Calculated properties

TaIrNiZn in I4̄m2, (100) face, 5.8 Å thick; r²SCAN; density of states within about 0.2 eV of the Fermi level 0.772 states/eV per atom
Mg₃Zn₃B₂N₆ in I4mm; r2SCAN+rVV10; onset of strong absorption (10 per μm) 3.881 eV; reflectance at 589 nm 17.46 %; refractive index at 589 nm 2.433; extinction coefficient at 589 nm 0.069; refractive index at 193 nm 2.099; extinction coefficient at 193 nm 0.973
SnSiS2Se2 in P-1; HSE06+D3; density 4.463 g/cm³; mean distance to the nearest neighbour 2.433 Å; mean distance from Si to its 6 nearest neighbours 2.404 Å
SrHOI in P63mc, (11-20) surface, 8.4 Å film; HISS; calculated smallest direct gap 5.129 eV